{"formula": "tetragonal Nb₃Ir(100) surface", "sg": "P4/mmm, no. 123", "xc": "r²SCAN", "surface energy [J/m²]": 2.28}